Relaxed structures from a DFT study of these cases:
- Mo(CO)6 adsorbed on a full inhibitor layer of ethanethiol (bound by EtSH → C2H5S* + ½ H2; 5.0 per nm²) on bare TiN(100)
- the reaction [C2H5S]* + Mo(CO)6 → [C2H5S]Mo(CO)5* + CO at a full inhibitor layer of ethanethiol (bound by EtSH → C2H5S* + ½ H2; 5.0 per nm²) on bare TiN(100)
- the reaction Mo(CO)6 → Mo(CO)5* + CO* at a full inhibitor layer of ethanethiol (bound by EtSH → C2H5S* + ½ H2; 5.0 per nm²) on bare TiN(100)
- Mo(CO)6 adsorbed on a full inhibitor layer of ethanethiol (bound by EtSH → C2H5S* + ½ H2; 5.0 per nm²), less one molecule per cell, on bare TiN(100)
- the reaction [C2H5S]* + Mo(CO)6 → [C2H5S]Mo(CO)5* + CO at a full inhibitor layer of ethanethiol (bound by EtSH → C2H5S* + ½ H2; 5.0 per nm²), less one molecule per cell, on bare TiN(100)

They can include metastable forms and reference structures, such as a clean host or a free molecule. Learned potentials proposed many of the starting structures, and made any amorphous part.

A slab (C24H45MoN80O6S9Ti80), relaxed in r2SCAN+rVV10 with the first 80 atoms held:
245
Lattice="13.3585 0 0 0 13.3585 0 0 0 30" pbc="T T F"
N 0 0 6
N 6.679 0 6
Ti 4.676 0.668 6
Ti 11.355 0.668 6
N 2.672 1.336 6
N 9.351 1.336 6
Ti 0.668 2.004 6
Ti 7.347 2.004 6
N 5.343 2.672 6
N 12.023 2.672 6
Ti 3.34 3.34 6
Ti 10.019 3.34 6
N 1.336 4.008 6
N 8.015 4.008 6
Ti 6.011 4.676 6
Ti 12.691 4.676 6
N 4.008 5.343 6
N 10.687 5.343 6
Ti 2.004 6.011 6
Ti 8.683 6.011 6
N 0 6.679 6
N 6.679 6.679 6
Ti 4.676 7.347 6
Ti 11.355 7.347 6
N 2.672 8.015 6
N 9.351 8.015 6
Ti 0.668 8.683 6
Ti 7.347 8.683 6
N 5.343 9.351 6
N 12.023 9.351 6
Ti 3.34 10.019 6
Ti 10.019 10.019 6
N 1.336 10.687 6
N 8.015 10.687 6
Ti 6.011 11.355 6
Ti 12.691 11.355 6
N 4.008 12.023 6
N 10.687 12.023 6
Ti 2.004 12.691 6
Ti 8.683 12.691 6
Ti 0 0 8.112
Ti 6.679 0 8.112
N 4.676 0.668 8.112
N 11.355 0.668 8.112
Ti 2.672 1.336 8.112
Ti 9.351 1.336 8.112
N 0.668 2.004 8.112
N 7.347 2.004 8.112
Ti 5.343 2.672 8.112
Ti 12.023 2.672 8.112
N 3.34 3.34 8.112
N 10.019 3.34 8.112
Ti 1.336 4.008 8.112
Ti 8.015 4.008 8.112
N 6.011 4.676 8.112
N 12.691 4.676 8.112
Ti 4.008 5.343 8.112
Ti 10.687 5.343 8.112
N 2.004 6.011 8.112
N 8.683 6.011 8.112
Ti 0 6.679 8.112
Ti 6.679 6.679 8.112
N 4.676 7.347 8.112
N 11.355 7.347 8.112
Ti 2.672 8.015 8.112
Ti 9.351 8.015 8.112
N 0.668 8.683 8.112
N 7.347 8.683 8.112
Ti 5.343 9.351 8.112
Ti 12.023 9.351 8.112
N 3.34 10.019 8.112
N 10.019 10.019 8.112
Ti 1.336 10.687 8.112
Ti 8.015 10.687 8.112
N 6.011 11.355 8.112
N 12.691 11.355 8.112
Ti 4.008 12.023 8.112
Ti 10.687 12.023 8.112
N 2.004 12.691 8.112
N 8.683 12.691 8.112
N 0.002 0.005 10.206
Ti 11.352 0.635 10.241
Ti 4.681 0.676 10.225
N 2.672 1.336 10.237
Ti 0.664 2.012 10.225
Ti 7.342 2.002 10.244
Ti 3.352 3.335 10.227
Ti 10.032 3.355 10.248
N 1.338 4.003 10.243
Ti 6.027 4.665 10.228
Ti 12.696 4.699 10.228
N 4.01 5.338 10.243
Ti 1.989 6 10.219
Ti 8.676 6.008 10.244
Ti 4.683 7.333 10.229
Ti 0.659 8.706 10.232
Ti 7.355 8.679 10.222
N 5.344 9.343 10.248
Ti 3.338 10.009 10.215
Ti 10.017 10.059 10.236
N 8.006 10.686 10.249
Ti 6.01 11.353 10.227
Ti 1.997 12.686 10.222
Ti 8.705 12.673 10.235
N 6.686 13.355 10.249
N 9.353 1.334 10.259
N 5.349 2.669 10.261
N 12.022 2.672 10.258
N 8.026 4.001 10.252
N 10.688 5.349 10.263
N 0.005 6.695 10.275
N 6.682 6.677 10.255
Ti 11.36 7.333 10.26
N 2.667 8.007 10.253
N 9.359 8.021 10.257
N 12.013 9.357 10.262
N 1.334 10.693 10.272
Ti 12.674 11.373 10.258
N 4.007 12.02 10.254
N 10.69 12.025 10.278
Ti 2.685 1.345 12.232
Ti 4.003 5.322 12.24
Ti 6.642 0.002 12.261
N 11.384 0.682 12.276
N 0.684 1.995 12.272
N 7.36 1.986 12.333
Ti 12.037 2.699 12.267
Ti 8.033 4.004 12.271
N 6.023 4.679 12.301
N 12.709 4.696 12.3
N 2.027 5.955 12.254
N 8.673 6.023 12.339
Ti 0.04 6.705 12.337
N 4.648 7.33 12.341
Ti 9.344 7.998 12.256
N 0.637 8.743 12.296
N 7.359 8.689 12.287
Ti 5.341 9.329 12.257
N 3.357 9.955 12.27
N 9.964 10.047 12.273
Ti 1.4 10.702 12.345
N 5.972 11.355 12.3
N 12.709 11.374 12.311
N 2.006 12.73 12.251
N 8.676 12.66 12.28
Ti 13.341 13.353 12.313
N 4.671 0.657 12.352
Ti 9.382 1.285 12.38
N 3.342 3.336 12.351
N 10.025 3.322 12.374
Ti 1.316 3.999 12.441
N 11.358 7.358 12.387
Ti 2.658 8.011 12.385
Ti 12.02 9.399 12.39
Ti 3.982 12.012 12.386
Ti 5.362 2.674 12.495
Ti 10.712 5.353 12.512
Ti 6.654 6.688 12.481
Ti 7.986 10.696 12.477
Ti 10.698 12.03 12.752
C 13.351 13.248 14.479
H 7.265 13.25 14.521
H 1.925 1.585 14.579
H 7.371 4.351 14.55
S 1.662 7.691 14.595
S 11.215 10.134 14.603
S 2.93 11.636 14.604
S 9.789 0.36 14.661
H 8.473 8.322 14.747
H 5.732 12.318 14.664
H 11.799 1.72 14.814
H 7.933 2.648 14.798
S 0.851 3.733 14.786
S 10.715 5.1 14.85
S 6.434 7.059 14.81
S 7.671 10.886 14.827
S 5.54 2.823 14.867
H 2.894 5.656 14.938
H 3.792 9.422 14.886
H 3.078 2.848 15.075
C 7.243 3.425 15.143
C 6.744 12.44 15.064
C 2.071 2.462 15.236
H 10.336 2.616 15.158
H 8.763 6.616 15.186
H 12.582 6.559 15.255
C 10.847 1.674 15.359
C 8.119 7.48 15.367
H 0.062 10.743 15.42
C 2.785 6.585 15.513
H 11.048 7.409 15.452
C 3.842 10.331 15.495
H 3.762 7.073 15.56
H 4.892 10.62 15.569
O 0.043 13.174 15.612
C 11.578 6.48 15.68
C 12.566 10.202 15.83
H 12.893 9.167 15.957
C 6.681 12.842 16.526
H 6.107 0.409 16.624
C 7.501 3.767 16.599
C 1.91 1.99 16.673
H 8.533 4.109 16.716
H 2.549 1.123 16.847
C 8.143 7.892 16.827
H 2.209 9.764 16.791
C 11.081 1.545 16.851
H 0.876 1.734 16.889
H 6.829 4.558 16.931
H 1.301 5.764 16.851
C 2.261 6.278 16.904
C 3.252 10.077 16.871
H 7.685 13.002 16.922
H 7.473 8.733 17.004
H 11.648 11.782 16.992
H 11.617 0.634 17.113
H 9.154 8.2 17.107
C 12.079 10.793 17.14
H 6.195 12.065 17.119
H 11.664 2.405 17.195
H 7.347 2.891 17.233
C 11.657 6.229 17.174
H 2.201 2.871 17.295
H 10.131 1.545 17.388
H 12.2 5.306 17.384
H 2.97 5.634 17.431
H 3.812 9.283 17.373
H 7.843 7.06 17.467
H 2.136 7.192 17.488
H 3.303 10.974 17.491
H 10.663 6.147 17.616
H 11.307 10.161 17.584
H 12.185 7.051 17.667
H 12.906 10.879 17.85
O 5.073 4.435 18.987
C 4.187 3.715 19.067
C 3.9 0.849 19.256
Mo 2.614 2.439 19.349
O 4.62 13.318 19.259
C 1.344 4.032 19.544
C 1.056 1.151 19.68
O 0.645 4.924 19.705
O 0.191 0.431 19.884
C 2.946 2.538 21.265
O 3.141 2.606 22.397

A slab (C18H45N80S9Ti80), relaxed in r2SCAN+rVV10 with the first 80 atoms held:
232
Lattice="13.3585 0 0 0 13.3585 0 0 0 25" pbc="T T F"
N 0 0 6
N 6.679 0 6
Ti 4.676 0.668 6
Ti 11.355 0.668 6
N 2.672 1.336 6
N 9.351 1.336 6
Ti 0.668 2.004 6
Ti 7.347 2.004 6
N 5.343 2.672 6
N 12.023 2.672 6
Ti 3.34 3.34 6
Ti 10.019 3.34 6
N 1.336 4.008 6
N 8.015 4.008 6
Ti 6.011 4.676 6
Ti 12.691 4.676 6
N 4.008 5.343 6
N 10.687 5.343 6
Ti 2.004 6.011 6
Ti 8.683 6.011 6
N 0 6.679 6
N 6.679 6.679 6
Ti 4.676 7.347 6
Ti 11.355 7.347 6
N 2.672 8.015 6
N 9.351 8.015 6
Ti 0.668 8.683 6
Ti 7.347 8.683 6
N 5.343 9.351 6
N 12.023 9.351 6
Ti 3.34 10.019 6
Ti 10.019 10.019 6
N 1.336 10.687 6
N 8.015 10.687 6
Ti 6.011 11.355 6
Ti 12.691 11.355 6
N 4.008 12.023 6
N 10.687 12.023 6
Ti 2.004 12.691 6
Ti 8.683 12.691 6
Ti 0 0 8.112
Ti 6.679 0 8.112
N 4.676 0.668 8.112
N 11.355 0.668 8.112
Ti 2.672 1.336 8.112
Ti 9.351 1.336 8.112
N 0.668 2.004 8.112
N 7.347 2.004 8.112
Ti 5.343 2.672 8.112
Ti 12.023 2.672 8.112
N 3.34 3.34 8.112
N 10.019 3.34 8.112
Ti 1.336 4.008 8.112
Ti 8.015 4.008 8.112
N 6.011 4.676 8.112
N 12.691 4.676 8.112
Ti 4.008 5.343 8.112
Ti 10.687 5.343 8.112
N 2.004 6.011 8.112
N 8.683 6.011 8.112
Ti 0 6.679 8.112
Ti 6.679 6.679 8.112
N 4.676 7.347 8.112
N 11.355 7.347 8.112
Ti 2.672 8.015 8.112
Ti 9.351 8.015 8.112
N 0.668 8.683 8.112
N 7.347 8.683 8.112
Ti 5.343 9.351 8.112
Ti 12.023 9.351 8.112
N 3.34 10.019 8.112
N 10.019 10.019 8.112
Ti 1.336 10.687 8.112
Ti 8.015 10.687 8.112
N 6.011 11.355 8.112
N 12.691 11.355 8.112
Ti 4.008 12.023 8.112
Ti 10.687 12.023 8.112
N 2.004 12.691 8.112
N 8.683 12.691 8.112
N 0.003 0.006 10.229
Ti 11.323 0.64 10.211
Ti 4.682 0.682 10.226
N 2.674 1.338 10.235
Ti 7.346 1.999 10.246
Ti 0.679 2.052 10.202
N 12.022 2.674 10.244
Ti 3.356 3.336 10.226
Ti 10.029 3.356 10.238
N 1.341 4.01 10.248
Ti 6.024 4.668 10.228
Ti 12.696 4.702 10.228
N 4.01 5.339 10.246
Ti 1.99 5.994 10.227
Ti 8.676 6.008 10.24
Ti 4.678 7.334 10.235
Ti 0.668 8.702 10.237
Ti 7.354 8.677 10.222
N 5.343 9.342 10.248
Ti 3.337 10.003 10.214
Ti 10.011 10.054 10.238
Ti 12.661 11.345 10.229
Ti 6.002 11.356 10.229
Ti 2.03 12.678 10.198
Ti 8.702 12.665 10.235
N 9.348 1.332 10.264
N 5.352 2.669 10.26
N 8.023 4.001 10.251
N 10.69 5.351 10.262
N 0.004 6.697 10.275
N 6.68 6.677 10.255
Ti 11.358 7.342 10.266
N 2.667 8.005 10.256
N 9.357 8.02 10.258
N 12.013 9.353 10.269
N 1.335 10.693 10.267
N 8.002 10.684 10.252
N 4.011 12.02 10.256
N 10.686 12.022 10.273
N 6.686 13.355 10.251
Ti 13.353 0.009 12.189
Ti 2.681 1.342 12.235
Ti 12.037 2.7 12.243
Ti 4.006 5.327 12.246
Ti 6.649 0.005 12.265
N 4.67 0.659 12.346
N 11.417 0.671 12.256
N 0.667 1.989 12.283
N 7.363 1.987 12.35
N 3.347 3.332 12.325
N 10.02 3.309 12.346
Ti 8.028 4.001 12.266
N 6.024 4.68 12.306
N 12.717 4.69 12.305
N 2.023 5.957 12.271
N 8.68 6.015 12.331
Ti 0.028 6.702 12.326
Ti 9.348 7.992 12.263
N 0.638 8.743 12.31
N 7.351 8.689 12.286
Ti 5.332 9.33 12.254
N 3.352 9.963 12.27
N 9.962 10.034 12.284
Ti 1.399 10.708 12.327
N 5.967 11.357 12.305
N 12.719 11.418 12.297
N 1.981 12.74 12.255
N 8.672 12.663 12.284
Ti 9.391 1.301 12.365
N 4.654 7.333 12.36
N 11.356 7.359 12.408
Ti 2.651 8.013 12.405
Ti 12.022 9.399 12.386
Ti 3.988 12.019 12.388
Ti 5.361 2.672 12.5
Ti 1.326 3.993 12.477
Ti 10.706 5.33 12.483
Ti 6.66 6.688 12.485
Ti 7.978 10.689 12.467
Ti 10.677 12.021 12.724
H 7.395 13.267 14.507
S 9.961 0.277 14.634
H 2.909 2.043 14.603
H 7.343 4.283 14.584
H 8.558 8.417 14.607
S 11.331 10.313 14.599
S 2.97 11.686 14.613
H 5.817 12.413 14.648
H 1.288 1.288 14.709
H 11.692 1.986 14.669
S 1.75 7.74 14.651
S 1.151 3.685 14.831
S 10.729 4.859 14.809
S 6.619 7.018 14.831
S 7.684 10.89 14.828
H 7.845 2.586 14.924
S 5.446 2.828 14.865
H 3.076 5.752 14.942
H 8.997 6.702 14.931
H 3.851 9.481 14.879
H 13.276 11.679 14.983
C 1.939 2.065 15.128
H 12.779 6.061 15.15
C 6.833 12.487 15.053
C 7.154 3.388 15.204
C 8.331 7.522 15.214
H 12.256 0.446 15.345
C 11.417 1.148 15.321
H 11.382 7.119 15.36
C 2.95 6.674 15.525
H 3.908 7.198 15.542
C 3.923 10.394 15.48
H 4.974 10.686 15.513
C 12.793 10.869 15.54
C 11.781 6.128 15.596
H 0.145 10.04 15.568
C 6.775 12.903 16.512
H 6.225 0.486 16.6
C 2.189 1.801 16.601
H 2.65 0.818 16.722
C 11.124 1.696 16.705
H 10.282 2.389 16.67
C 7.348 3.784 16.656
C 8.507 7.873 16.679
H 8.371 4.143 16.799
H 2.351 9.81 16.841
H 6.659 4.584 16.928
H 1.555 5.771 16.904
C 2.491 6.327 16.93
H 9.528 8.225 16.855
C 3.39 10.142 16.879
C 12.409 11.314 16.941
H 11.631 12.078 16.911
H 7.781 13.036 16.911
H 2.858 2.555 17.017
H 7.82 8.667 16.972
H 11.994 2.247 17.071
C 11.872 5.91 17.095
H 6.264 12.142 17.106
H 1.25 1.821 17.159
H 7.178 2.931 17.316
H 12.318 4.939 17.315
H 8.325 6.998 17.305
H 10.89 0.895 17.407
H 3.243 5.703 17.419
H 3.982 9.363 17.367
H 12.497 6.685 17.548
H 2.349 7.229 17.528
H 12.024 10.474 17.521
H 3.444 11.047 17.487
H 13.282 11.721 17.458
H 10.885 5.949 17.558

A slab (C24H45MoN80O6S9Ti80), relaxed in r2SCAN+rVV10 with the first 80 atoms held:
245
Lattice="13.3585 0 0 0 13.3585 0 0 0 30" pbc="T T F"
N 0 0 6
N 6.679 0 6
Ti 4.676 0.668 6
Ti 11.355 0.668 6
N 2.672 1.336 6
N 9.351 1.336 6
Ti 0.668 2.004 6
Ti 7.347 2.004 6
N 5.343 2.672 6
N 12.023 2.672 6
Ti 3.34 3.34 6
Ti 10.019 3.34 6
N 1.336 4.008 6
N 8.015 4.008 6
Ti 6.011 4.676 6
Ti 12.691 4.676 6
N 4.008 5.343 6
N 10.687 5.343 6
Ti 2.004 6.011 6
Ti 8.683 6.011 6
N 0 6.679 6
N 6.679 6.679 6
Ti 4.676 7.347 6
Ti 11.355 7.347 6
N 2.672 8.015 6
N 9.351 8.015 6
Ti 0.668 8.683 6
Ti 7.347 8.683 6
N 5.343 9.351 6
N 12.023 9.351 6
Ti 3.34 10.019 6
Ti 10.019 10.019 6
N 1.336 10.687 6
N 8.015 10.687 6
Ti 6.011 11.355 6
Ti 12.691 11.355 6
N 4.008 12.023 6
N 10.687 12.023 6
Ti 2.004 12.691 6
Ti 8.683 12.691 6
Ti 0 0 8.112
Ti 6.679 0 8.112
N 4.676 0.668 8.112
N 11.355 0.668 8.112
Ti 2.672 1.336 8.112
Ti 9.351 1.336 8.112
N 0.668 2.004 8.112
N 7.347 2.004 8.112
Ti 5.343 2.672 8.112
Ti 12.023 2.672 8.112
N 3.34 3.34 8.112
N 10.019 3.34 8.112
Ti 1.336 4.008 8.112
Ti 8.015 4.008 8.112
N 6.011 4.676 8.112
N 12.691 4.676 8.112
Ti 4.008 5.343 8.112
Ti 10.687 5.343 8.112
N 2.004 6.011 8.112
N 8.683 6.011 8.112
Ti 0 6.679 8.112
Ti 6.679 6.679 8.112
N 4.676 7.347 8.112
N 11.355 7.347 8.112
Ti 2.672 8.015 8.112
Ti 9.351 8.015 8.112
N 0.668 8.683 8.112
N 7.347 8.683 8.112
Ti 5.343 9.351 8.112
Ti 12.023 9.351 8.112
N 3.34 10.019 8.112
N 10.019 10.019 8.112
Ti 1.336 10.687 8.112
Ti 8.015 10.687 8.112
N 6.011 11.355 8.112
N 12.691 11.355 8.112
Ti 4.008 12.023 8.112
Ti 10.687 12.023 8.112
N 2.004 12.691 8.112
N 8.683 12.691 8.112
N 0.01 0.009 10.238
Ti 11.334 0.639 10.214
N 2.681 1.345 10.249
Ti 0.704 2.045 10.226
Ti 7.356 1.992 10.229
N 12.029 2.668 10.242
Ti 10.028 3.358 10.232
N 8.017 4.002 10.245
Ti 6.011 4.683 10.246
Ti 12.689 4.691 10.213
N 4.011 5.339 10.243
N 10.686 5.349 10.249
Ti 2.01 5.997 10.236
Ti 8.679 6.006 10.228
Ti 4.655 7.338 10.241
Ti 11.341 7.344 10.247
Ti 0.677 8.682 10.232
Ti 7.342 8.666 10.226
Ti 3.343 10.015 10.215
Ti 10.005 10.054 10.239
Ti 12.657 11.349 10.222
Ti 6.004 11.361 10.211
Ti 2.039 12.695 10.215
Ti 8.709 12.663 10.222
Ti 4.662 0.668 10.255
N 9.358 1.331 10.251
N 5.355 2.667 10.27
Ti 3.356 3.34 10.256
N 1.343 4.015 10.254
N -0.001 6.689 10.251
N 6.673 6.678 10.257
N 2.666 8.011 10.255
N 9.348 8.022 10.251
N 5.34 9.345 10.254
N 12.013 9.352 10.265
N 1.331 10.691 10.251
N 8.002 10.677 10.255
N 4.009 12.024 10.258
N 10.692 12.02 10.279
N 6.683 13.355 10.265
Ti 0.005 0.008 12.204
Ti 12.032 2.691 12.23
N 5.974 11.355 12.239
N 8.677 12.655 12.229
N 11.427 0.673 12.288
Ti 2.688 1.35 12.316
Ti 9.392 1.306 12.343
N 0.671 2.016 12.339
N 7.393 1.977 12.294
N 3.363 3.34 12.341
Ti 8.039 4.004 12.255
N 6.032 4.67 12.339
N 12.681 4.682 12.258
Ti 4.012 5.346 12.301
N 1.995 6.002 12.299
N 8.683 6.01 12.303
Ti 13.346 6.693 12.259
N 4.655 7.36 12.35
Ti 9.337 7.998 12.256
N 0.636 8.698 12.337
N 7.343 8.679 12.293
Ti 5.332 9.347 12.266
N 3.327 10 12.259
N 9.947 10.028 12.317
Ti 1.358 10.692 12.254
N 12.732 11.405 12.278
N 1.984 12.714 12.297
Ti 6.67 13.34 12.291
N 4.686 0.645 12.385
Ti 5.407 2.659 12.393
N 10.031 3.316 12.364
N 11.347 7.362 12.376
Ti 12.01 9.38 12.368
Ti 1.322 4.028 12.478
Ti 10.698 5.335 12.482
Ti 6.674 6.677 12.485
Ti 2.645 8.018 12.521
Ti 7.984 10.688 12.467
Ti 3.999 12.022 12.483
Ti 10.668 12.009 12.676
H 8.308 2.927 14.403
S 9.663 0.102 14.537
O 4.015 5.36 14.453
O 2.753 1.473 14.593
H 9.13 7.14 14.561
S 11.391 10.368 14.596
S 7.108 11.093 14.684
S 3.599 11.287 14.702
H 0.379 1.923 14.799
S 1.089 4.219 14.824
S 10.765 5.138 14.843
S 6.768 6.811 14.842
S 2.095 8.136 14.809
S 6.05 2.322 14.89
H 12.736 6.539 14.91
H 8.242 8.684 14.873
H 0.424 10.701 14.887
H 12.382 3.053 15.043
H 11.927 0.533 15.221
C 7.618 3.202 15.216
H 7.438 4.282 15.196
C 8.357 7.638 15.17
C 0.05 2.811 15.343
C 4.091 4.61 15.341
H 11.278 7.446 15.332
C 3.235 2.084 15.464
C 11.806 6.503 15.488
H 4.371 8.499 15.525
C 12.894 10.898 15.496
C 10.95 0.673 15.691
H 12.833 11.976 15.662
H 4.456 13.297 15.745
H 10.816 1.744 15.848
C 3.496 8.035 15.983
H 3.723 6.984 16.149
H 8.919 10.236 16.054
C 3.957 12.397 16.102
C 8.11 10.95 16.202
H 1.915 13.12 16.273
H 8.568 11.927 16.351
H 8.438 1.685 16.504
C 8.26 2.761 16.518
C 8.748 7.508 16.632
H 13.154 9.082 16.611
Mo 4.395 3.2 16.675
H 9.208 3.289 16.652
H 4.682 11.859 16.717
C 0.117 2.568 16.839
H 9.649 8.09 16.841
C 13.007 10.143 16.807
H 10.835 12.19 16.825
C 12.152 6.284 16.948
H 8.945 6.463 16.874
C 2.696 12.688 16.901
C 10.844 13.266 17.002
H 12.793 1.768 17.122
H 1.122 2.271 17.139
H 12.809 5.423 17.057
H 2.928 9.763 17.144
H 6.628 9.694 17.174
H 12.68 7.153 17.347
H 7.947 7.863 17.28
C 3.142 8.705 17.296
H 2.299 11.77 17.334
H 7.624 2.987 17.373
H 13.205 3.457 17.406
H 12.109 10.268 17.416
H 0.507 10.499 17.378
C 7.227 10.582 17.383
H 9.921 0.165 17.525
C 5.694 4.487 17.626
H 11.256 6.121 17.55
H 6.548 11.4 17.629
H 2.9 0.024 17.72
H 11.682 0.137 17.665
H 2.268 8.237 17.753
C 5.06 1.635 17.875
C 3.005 3.876 17.937
H 3.981 8.618 17.992
O 6.359 5.254 18.152
H 7.843 10.383 18.265
O 5.518 0.789 18.492
O 2.217 4.321 18.646
O 8.59 0.735 22.192
C 9.237 1.329 22.895

A slab (C23H45MoN80O5S9Ti80), relaxed in r2SCAN+rVV10 with the first 80 atoms held:
243
Lattice="13.3585 0 0 0 13.3585 0 0 0 30" pbc="T T F"
N 0 0 6
N 6.679 0 6
Ti 4.676 0.668 6
Ti 11.355 0.668 6
N 2.672 1.336 6
N 9.351 1.336 6
Ti 0.668 2.004 6
Ti 7.347 2.004 6
N 5.343 2.672 6
N 12.023 2.672 6
Ti 3.34 3.34 6
Ti 10.019 3.34 6
N 1.336 4.008 6
N 8.015 4.008 6
Ti 6.011 4.676 6
Ti 12.691 4.676 6
N 4.008 5.343 6
N 10.687 5.343 6
Ti 2.004 6.011 6
Ti 8.683 6.011 6
N 0 6.679 6
N 6.679 6.679 6
Ti 4.676 7.347 6
Ti 11.355 7.347 6
N 2.672 8.015 6
N 9.351 8.015 6
Ti 0.668 8.683 6
Ti 7.347 8.683 6
N 5.343 9.351 6
N 12.023 9.351 6
Ti 3.34 10.019 6
Ti 10.019 10.019 6
N 1.336 10.687 6
N 8.015 10.687 6
Ti 6.011 11.355 6
Ti 12.691 11.355 6
N 4.008 12.023 6
N 10.687 12.023 6
Ti 2.004 12.691 6
Ti 8.683 12.691 6
Ti 0 0 8.112
Ti 6.679 0 8.112
N 4.676 0.668 8.112
N 11.355 0.668 8.112
Ti 2.672 1.336 8.112
Ti 9.351 1.336 8.112
N 0.668 2.004 8.112
N 7.347 2.004 8.112
Ti 5.343 2.672 8.112
Ti 12.023 2.672 8.112
N 3.34 3.34 8.112
N 10.019 3.34 8.112
Ti 1.336 4.008 8.112
Ti 8.015 4.008 8.112
N 6.011 4.676 8.112
N 12.691 4.676 8.112
Ti 4.008 5.343 8.112
Ti 10.687 5.343 8.112
N 2.004 6.011 8.112
N 8.683 6.011 8.112
Ti 0 6.679 8.112
Ti 6.679 6.679 8.112
N 4.676 7.347 8.112
N 11.355 7.347 8.112
Ti 2.672 8.015 8.112
Ti 9.351 8.015 8.112
N 0.668 8.683 8.112
N 7.347 8.683 8.112
Ti 5.343 9.351 8.112
Ti 12.023 9.351 8.112
N 3.34 10.019 8.112
N 10.019 10.019 8.112
Ti 1.336 10.687 8.112
Ti 8.015 10.687 8.112
N 6.011 11.355 8.112
N 12.691 11.355 8.112
Ti 4.008 12.023 8.112
Ti 10.687 12.023 8.112
N 2.004 12.691 8.112
N 8.683 12.691 8.112
N 0.01 0.009 10.238
Ti 11.334 0.639 10.214
N 2.681 1.345 10.249
Ti 0.704 2.045 10.226
Ti 7.356 1.992 10.229
N 12.029 2.668 10.242
Ti 10.028 3.358 10.232
N 8.017 4.002 10.245
Ti 6.01 4.683 10.246
Ti 12.689 4.691 10.213
N 4.011 5.339 10.243
N 10.686 5.349 10.249
Ti 2.009 5.997 10.236
Ti 8.678 6.005 10.227
Ti 4.655 7.338 10.241
Ti 11.34 7.344 10.247
Ti 0.677 8.682 10.232
Ti 7.342 8.666 10.226
Ti 3.342 10.014 10.215
Ti 10.004 10.054 10.239
Ti 12.657 11.349 10.222
Ti 6.004 11.361 10.211
Ti 2.039 12.695 10.215
Ti 8.709 12.663 10.222
Ti 4.662 0.667 10.255
N 9.358 1.331 10.252
N 5.355 2.667 10.27
Ti 3.356 3.34 10.256
N 1.343 4.015 10.254
N -0.001 6.689 10.251
N 6.673 6.677 10.257
N 2.666 8.011 10.254
N 9.347 8.022 10.251
N 5.34 9.345 10.255
N 12.013 9.352 10.266
N 1.331 10.691 10.251
N 8.002 10.677 10.255
N 4.009 12.024 10.258
N 10.692 12.02 10.28
N 6.683 13.355 10.265
Ti 0.005 0.009 12.204
Ti 12.032 2.691 12.23
N 5.974 11.354 12.239
N 8.677 12.655 12.229
N 11.427 0.674 12.288
Ti 2.688 1.35 12.316
Ti 9.392 1.305 12.344
N 0.671 2.016 12.339
N 7.392 1.977 12.294
N 3.363 3.34 12.341
Ti 8.039 4.003 12.255
N 6.031 4.669 12.339
N 12.68 4.681 12.258
Ti 4.012 5.345 12.302
N 1.995 6.002 12.299
N 8.682 6.011 12.302
Ti 13.346 6.693 12.259
N 4.656 7.36 12.349
Ti 9.337 7.999 12.256
N 0.636 8.698 12.338
N 7.342 8.678 12.294
Ti 5.332 9.347 12.266
N 3.327 9.999 12.259
N 9.947 10.028 12.316
Ti 1.358 10.693 12.254
N 12.732 11.405 12.279
N 1.984 12.714 12.296
Ti 6.67 13.34 12.292
N 4.685 0.644 12.383
Ti 5.407 2.659 12.393
N 10.031 3.316 12.363
N 11.347 7.362 12.376
Ti 12.01 9.379 12.368
Ti 1.322 4.028 12.478
Ti 10.698 5.336 12.482
Ti 6.675 6.676 12.485
Ti 2.645 8.019 12.521
Ti 7.984 10.689 12.467
Ti 3.999 12.022 12.482
Ti 10.668 12.008 12.675
H 8.309 2.924 14.405
S 9.665 0.1 14.537
O 4.016 5.358 14.453
O 2.75 1.473 14.592
H 9.129 7.147 14.564
S 11.39 10.366 14.595
S 7.107 11.096 14.683
S 3.595 11.285 14.701
H 0.374 1.927 14.796
S 1.089 4.221 14.824
S 10.761 5.138 14.842
S 6.768 6.804 14.842
S 2.101 8.134 14.809
S 6.049 2.32 14.889
H 12.73 6.542 14.917
H 8.232 8.684 14.882
H 0.422 10.699 14.888
H 12.381 3.06 15.051
H 11.93 0.53 15.219
C 7.618 3.197 15.218
H 7.44 4.277 15.202
C 8.352 7.637 15.175
C 0.049 2.814 15.344
C 4.091 4.608 15.342
H 11.269 7.444 15.342
C 3.234 2.082 15.463
C 11.799 6.501 15.494
H 4.373 8.519 15.522
C 12.892 10.891 15.498
C 10.953 0.67 15.69
H 12.83 11.967 15.672
H 4.45 13.294 15.747
H 10.82 1.741 15.846
C 3.505 8.042 15.979
H 3.745 6.993 16.139
H 8.921 10.241 16.051
C 3.949 12.394 16.102
C 8.107 10.95 16.202
H 1.906 13.119 16.264
H 8.559 11.929 16.358
H 8.433 1.674 16.502
C 8.258 2.751 16.52
C 8.742 7.501 16.637
H 13.151 9.067 16.601
Mo 4.395 3.196 16.675
H 9.207 3.275 16.656
H 4.67 11.856 16.72
C 0.124 2.567 16.839
C 13.004 10.127 16.805
H 10.831 12.188 16.826
H 8.95 6.457 16.872
H 9.637 8.092 16.851
C 2.684 12.686 16.896
C 12.143 6.276 16.954
C 10.848 13.264 17.002
H 12.796 1.77 17.125
H 1.129 2.264 17.133
H 12.802 5.415 17.059
H 6.63 9.679 17.162
H 2.921 9.756 17.151
H 7.938 7.844 17.286
C 3.146 8.7 17.297
H 2.285 11.769 17.328
H 7.622 2.975 17.375
H 13.221 3.455 17.411
H 12.668 7.143 17.358
H 12.107 10.248 17.415
H 0.505 10.479 17.378
C 7.224 10.569 17.379
H 9.93 0.17 17.53
C 5.693 4.483 17.628
H 11.247 6.107 17.553
H 6.539 11.381 17.627
H 2.886 0.022 17.715
H 11.69 0.13 17.661
H 2.277 8.221 17.752
C 5.052 1.634 17.883
C 3.006 3.873 17.937
H 3.986 8.617 17.992
O 6.354 5.251 18.156
H 7.838 10.368 18.26
O 5.5 0.79 18.509
O 2.219 4.316 18.65
